We ran v2-sregTM on Ag4Si (P-421c) and found that its DOS near EF (about ±0.2 eV) is 0.092 states/eV per atom.

When the (110) surface of NbVRu2 (P4/mmm) (8.2 Å film) is calculated with HISS, the DOS near EF (about ±0.2 eV) is 0.611 states/eV per atom.

We ran vdW-DF3-opt1 on Zn4SSe3 (Cm) and found that its computed largest Eg near the Fermi energy is 1.137 eV and its computed E_LUMO − E_HOMO is 1.137 eV.

We ran hybrid DFT (HSE06) on a neutral S-site vacancy (next to 1 Pt and 1 S) in BaPtS6 (P-1) (24-atom host supercell, chemical potentials taken from the elemental phases) (remark: doubtful: it includes the strain energy of another functional's geometry) and found that its ΔEf is 1.7 eV.

We ran DFT (r2SCAN) on a substitutional Ir impurity at the Co site in FeCoPd6 (P4/mmm) (1 out of 4) and found that its lattice constant a is 3.857 angstrom, its unit cell dimension c is 7.755 angstrom, its average distance from the impurity site to the 12 nearest atoms is 2.745 angstrom and its ΔV_atom/V_atom is 0.368 %.

We ran DFT-PBEsol on CuIrRu8Ni6 (C2/m) and found that its ΔEf is 0.2 eV per atom.

We ran DFT (LDA) on neutral antisite Sc on the Sb sublattice in Sc10Ga3Sb3 (P-62m) (32 atoms per supercell) and found that its DOS near EF (about ±0.4 eV) is 0.979 states/eV per atom.

We ran DFT (r2SCAN) on ZrNbGa(100) surface (I4/mmm) (t_film = 5.7 Å) and found that its γ_surf is 2.3 J m⁻².

We ran DFT-PBEsol on Mg2ZrTi (P4mm) (remark: without LO-TO splitting) and found that its maximum zone-center phonon frequency (no LO-TO splitting) is 245 cm⁻¹.

We ran r2SCAN-L on Ce5Fe2B6 (R-3m) and found that its DOS near EF (about ±0.4 eV) is 1.098 states/eV per atom.

When YScCS (P63mc) is calculated with PET-OMat-S (machine-learned potential), the V/N is 17 Å3/atom.

We ran vdW-DF3-opt2 on the (100) surface of InAlBP3 (Pmn21) (11.1 Å film) and found that its computed minimum direct band gap is 1.175 eV.